compound & space group & system & theory & remark & result \\
\hline
SiBiTe$_3$ & P-31m & nanosheet, number of layers: 2 & DFT-LDA & - & IP 5.15 eV \\
orthorhombic GdCrO$_3$(001) surface & - & 10.5-Å-thick slab & HSE06 hybrid DFT & not the ground state & magnetic moment per atom 2.00 Bohr magnetons per atom \\
HfTiGe & P31m & Ta substituting for Hf, 1 in 9 & DFT (PBEsol) & - & electronic density of states near the Fermi level (within about 0.4 eV) 0.567 states/eV per atom \\
ZrSnSe$_4$ & I-4 & $\mathrm{Sb_{Sn}}$ defect, substitution level 1/5 & DFT (PBEsol) & - & substitution energy 1.06 eV \\